According to r2SCAN+rVV10, the reaction O-InMe(dmp)* + H2O → O-In(OH)(dmp)* + CH4 (co-reactant's ligand exchange; following O-H* + InMe2(dmp) → O-InMe(dmp)* + CH4; the grafted In is bonded to one O of the surface; dmp = 3-dimethylaminopropyl) on SiO2(101) (α-cristobalite, 4.9 single silanols/nm²) (cell area 1.63 nm²) has a TS bond length of the new In-O bond of 2.28 Å, a TS bond length of the new H-O bond of 1.54 Å, a TS bond length of the new H-C bond of 1.35 Å, an interatomic O-H distance at the TS for the shorter of two bonds that break of 1.01 Å, an interatomic O-H distance at the TS for the longer of two bonds that break of 1.31 Å and a saddle-point distance R(In···C) of the bond broken in the reaction of 2.37 Å.